Simulation summary

[r²SCAN] CsScS2O8 in P-3m1: density = 2.989 g/cm^3, avg. NN distance rNN = 1.666 Å, cell length a = 5.288 Å, length of lattice vector c = 8.489 Å, average nearest-neighbor distance at the 12-coordinate Cs site = 3.331 Å [experimental value: CsScS2O8 (trigonal, anhydrous alum type, P321): density 3.065 g/cm³ (293 K, pycnometry)]
[mBEEF] SnTiCa2O6 in Fm-3m (remark: doubtful): average electron effective mass = 2.56 m_e
[LDA] Pb5Sn2Si in R3m: DOS near EF (about ±0.4 eV) = 0.233 states/eV per atom
[PET-OMat-S (machine-learned potential)] Hg2Cd5S6Se in Imm2: formation energy = -0.50 eV atom⁻¹
[r²SCAN] NbNaS2 in P-6m2: density = 4.174 g/cm^3, avg. NN distance rNN = 2.583 Å, cell length a = 3.405 Å, length of lattice vector c = 7.133 Å, average nearest-neighbor distance at the 14-coordinate Na site = 3.174 Å
[GGA-PBEsol] SnAl2GeSe3S in Cm (remark: doubtful: the cell and its end members may not have kept one structure): mixing energy relative to Al2Sn2Se3S and Al2Ge2Se3S in the Fmm2 structure = -2.958 meV per atom
[BEEF-vdW] Ru5TiSi4 in P4/mmm: formation energy = -0.65 eV atom⁻¹
[GW (G0W0 from HSE06)] SiSSe in Ima2, under 6 GPa: calculated band gap = 3.31 eV
[MACE-MPA-0 (machine-learned potential)] Ca2Pd2Sn in Immm: K0 = 56 GPa
[HSE06] AuCu4Hf in F-43m: formation energy = -0.26 eV atom⁻¹
[PET-OMat-S (machine-learned potential)] MgTaCo2 in P4/mmm, +0.8% biaxial strain in the (001) plane (remark: without LO-TO splitting): maximum zone-center phonon frequency (no LO-TO splitting) = 297 cm⁻¹
[HSE06] Ga3Ti2N5 in Imm2, using the Sc2Ga3N5 cell parameters: calculated band gap = 0.00 eV
[HSE06] Ni2RhSc3 in P4/mmm: DOS near EF (about ±0.2 eV) = 0.437 states/eV per atom
[Stillinger-Weber (force field)] Zn3CdTe2Se2 in Amm2: Debye temperature from elastic wave velocities = 249.8 K
[PET-OMat-S (machine-learned potential)] Al4GaInPd4 in C2/m: K0 = 113 GPa
[HSE06] Al9NbTaW in Fmm2: formation energy = -0.35 eV atom⁻¹